T′-neodymium cuprate, structure optimized with r2SCAN+U by hybrid DFT (HSE06) (remark: on the structure from r²SCAN+U) => ion-clamped dielectric constant 4.72